Simulation summary

[DFT-PBE] monoclinic Ni4Ti4SiGe3 in No. 6: mean distance from Ge to its 9 nearest neighbours = 2.538 Å, mean distance from Si to its 9 nearest neighbours = 2.495 Å